rock-salt SrO in Fm-3m, +1.2% biaxial strain in the (110) plane
functional: rigid-ion Morse (force field)
E_strain: 2.077 meV/atom
half-trace of the in-plane stress tensor (compression negative): 1.603 GPa

Ti6SeO5 in P-62m, +1% biaxial strain in the (10-10) plane
functional: GFN1-xTB (tight binding)
E_strain: 2.113 meV/atom
half-trace of the in-plane stress tensor (compression negative): 2.867 GPa

Al2Se5 in C2/m, -1% uniaxial strain along [010]
functional: HSE06+D3(BJ)
E_strain: 0.758 meV/atom
σ_uniaxial (tensile > 0): -1.059 GPa

MgZn2O3 in P3m1, +1% biaxial strain in the (0001) plane
functional: optB88-vdW
E_strain: 1.591 meV/atom
half-trace of the in-plane stress tensor (compression negative): 2.134 GPa

CuGa3As2Te2 in P-4m2, tetragonal, (110) plane strained biaxially by +1%, remaining dimensions unchanged
functional: PBEsol
E_strain: 2.046 meV/atom
half-trace of the in-plane stress tensor (compression negative): 1.310 GPa

Mg5SSe4 in I4/mmm, +1.5% biaxial strain in the (001) plane
functional: r2SCAN
E_strain: 3.796 meV/atom
half-trace of the in-plane stress tensor (compression negative): 1.959 GPa

InVO4-V, (100) plane strained biaxially by +1.5%, remaining dimensions unchanged
functional: r2SCAN+SOC
E_strain: 5.897 meV/atom
half-trace of the in-plane stress tensor (compression negative): 5.554 GPa

cubic CdSe in F-43m, cubic, (110) plane strained biaxially by -2%
functional: PET-OMat-S (machine-learned potential)
E_strain: 5.424 meV/atom
half-trace of the in-plane stress tensor (compression negative): -1.465 GPa

SrCdBiF in P4/nmm, -1% uniaxial strain along [110]
functional: r2SCAN
E_strain: 0.331 meV/atom
σ_uniaxial (tensile > 0): -0.431 GPa

PbSe2 in Pa-3, +1.2% biaxial strain in the (111) plane
functional: SevenNet-0 (machine-learned potential)
E_strain: 0.539 meV/atom
half-trace of the in-plane stress tensor (compression negative): 0.219 GPa

2H-WSe2 in P63/mmc, hexagonal, shear strain of +5.4% between the [11-20] and [0001] directions
functional: GFN1-xTB (tight binding)
E_strain: 2.633 meV/atom
shear component of the stress tensor: 0.747 GPa

Bi4Se3O4 in Amm2, orthorhombic, (010) plane strained biaxially by -1.2%
functional: SevenNet-0 (machine-learned potential)
E_strain: 1.797 meV/atom
half-trace of the in-plane stress tensor (compression negative): -1.197 GPa

cubic perovskite SrSiO3, -0.8% [110] uniaxial strain
functional: PET-MAD-S 1.6 (machine-learned potential)
E_strain: 0.821 meV/atom
σ_uniaxial (tensile > 0): -3.341 GPa

InGa3Te3Se in P3m1, -1.5% biaxial strain in the (0001) plane
functional: LDA
E_strain: 3.966 meV/atom
half-trace of the in-plane stress tensor (compression negative): -1.482 GPa

chalcopyrite CuGaS2 in I-42d, tetragonal, (001) plane strained biaxially by +1.5%
functional: PBEsol
E_strain: 2.580 meV/atom
half-trace of the in-plane stress tensor (compression negative): 1.493 GPa

Hf2TiS5Se in Cm, monoclinic, uniaxially strained by +4.5% along [100], zero transverse strain
functional: rVV10
E_strain: 4.869 meV/atom
σ_uniaxial (tensile > 0): 1.388 GPa

thortveitite-type In2Ge2O7 in C2/m, monoclinic, shear strain of +3.6% between the [100] and [010] directions
functional: r2SCAN
E_strain: 2.652 meV/atom
shear component of the stress tensor: 1.818 GPa

Bi2O2Se in I4/mmm, tetragonal, (110) plane strained biaxially by +3%
functional: PBEsol
E_strain: 15.39 meV/atom
half-trace of the in-plane stress tensor (compression negative): 4.436 GPa

rock-salt InN in Fm-3m, -1.6% biaxial strain in the (110) plane
functional: SOGGA
E_strain: 7.865 meV/atom
half-trace of the in-plane stress tensor (compression negative): -6.243 GPa

ordered BeS0.5Se0.5 in P-4m2, tetragonal, (100) plane strained biaxially by +1%
functional: SCAN
E_strain: 1.685 meV/atom
half-trace of the in-plane stress tensor (compression negative): 1.999 GPa

CdMg3ZnS2Te3 in Cm, monoclinic, (001) plane strained biaxially by -1.6%
functional: PBEsol+D3
E_strain: 2.335 meV/atom
half-trace of the in-plane stress tensor (compression negative): -0.880 GPa

hexagonal ZnTe in P63mc, hexagonal, shear strain of +3.6% between the [11-20] and [0001] directions
functional: MS2
E_strain: 2.140 meV/atom
shear component of the stress tensor: 0.803 GPa

Au3NbTe4 in P-43m, cubic, (110) plane strained biaxially by -1%
functional: TM
E_strain: 1.263 meV/atom
half-trace of the in-plane stress tensor (compression negative): -0.638 GPa

Na4ZnAs2 in R-3m, rhombohedral, (0001) plane strained biaxially by -0.8%
functional: PET-MAD-S 1.6 (machine-learned potential)
E_strain: 0.528 meV/atom
half-trace of the in-plane stress tensor (compression negative): -0.386 GPa